First-principles data

Na4BaAs2 (space group R-3m, rhombohedral), (10-11)-oriented surface, 12.8 Å film; r2SCAN; electron affinity (EA) 1.7 eV
NbMoS4 (space group Cm, monoclinic), nanosheet, 1 layer; rev-vdW-DF2; ΔHf -1.0 eV/atom
CaTaN2 (space group R-3m); r2SCAN; lattice constant a 3.163 angstrom; c 16.64 angstrom; D_calc 8.605 g/cm^3; mean distance to the closest neighbouring atom 2.236 angstrom; closest atom–atom distance 2.174 angstrom
CaPtSi (space group P2_13, cubic), (001)-oriented surface, 12.6 Å film; SevenNet-0 (machine-learned potential); surface energy 1.0 J m-2
Ti3Ta3C4Si2 (space group P-3m1, trigonal), neutral vacant carbon site (site 2 of 2), 48-atom cell; r2SCAN+rVV10; average DOS within approximately ±0.4 eV of the Fermi level 0.358 states/eV per atom
AmCl3 (space group P63/m), (0001) surface, 4.1 Å film; PBEsol; surface energy 0.1 J m-2
In3Se2 (space group R-3m, rhombohedral); r2SCAN+D4; ΔHf -0.5 eV/atom
HfGe3O8 (space group P2/m, monoclinic), neutral vacant oxygen site (site 4 of 4), 48-atom cell; DD-r2SCANH; theoretical largest eigenvalue gap in the neighborhood of the Fermi level 3.614 eV; theoretical HOMO-LUMO gap 3.614 eV